Simulation summary

r2SCAN+rVV10 with PBEsol's Born charges and ε∞ gives a perovskite cell of 4 SrTiO3 units with co-substitution of 1 Sr by La and 1 O by N (stress-free P1 cell, most stable ordering found, pseudocubic frame with a ≤ b ≤ c, single-domain state at 0 K, strain held fixed) (remark: this method missed its lab check; the cell is polar, so this may be a frozen ferroelectric's response; omits the quantum motion that keeps real SrTiO3 non-polar) an εr along a between E = −1 and +1 MV/cm of 157, a ΔPa at E = 1 MV/cm (stiffer polarity) of 11.27 μC/cm², a Wst (1 MV/cm, E ∥ a, stiffer sense) of 4.84 J/cm³, an induced polarization P_ind (1 MV/cm, E ∥ a, softer sense) of 16.41 μC/cm² and an energy storage density at 1 MV/cm along the a axis, in the softer sense of 7.02 J/cm³.